Computed values

LAK on r2SCAN geometries gives an H on metal at an O vacancy holding one H (charge -1; with two electrons trapped on metals) in low-density a-InGaZnO4 model with ρ = 5.24 g·cm⁻³ (remark: such values missed their lab check, which had only other elements; a learned potential made the glass; some sites may ionize in a larger cell; some sites include a lasting rearrangement of the glass; most sites are probably less stable than at charge +1) a size of the quadrupole coupling C_Q of ²H (mean over the 6 sites where it's bonded to 1 In and 1 Zn) of 0.064 MHz.